## ordered W₀.₇₅Mo₀.₂₅S₁.₂₅Te₀.₅Se₀.₂₅ (space group Pm)
DFT (PBE) results
remark: doubtful: it includes the strain energy of another functional's geometry
excess enthalpy over a mechanical mixture of Pm W₃MoS₅Se₃ and Pm W₃MoS₅Te₃: 6.521 meV/atom